Simulation summary

PBEsol (partly with r2SCAN force constants) + T-matrix and Boltzmann transport predicts that a Sc$_{\mathrm{C}}$ center in 3C-carborundum (charge state +1, off-site Sc (interstitial–vacancy-like), free-carrier scattering neglected, defect concentration 1×10²⁰ cm⁻³, 300 K, RTA) (remark: the same calculation in r2SCAN missed its lab check on dopants that give free carriers; the defect's scattering is probably a little low; may not be converged in the phonon mesh; from a small supercell, whose images affect the defect strongly) has a frequency up to which the spectral thermal conductivity integrates to 50% of κ$_{lat}$ of 1.8 THz and a phonon mean free path (MFP) at which cumulative κ reaches 50% of the total of 2600 nm.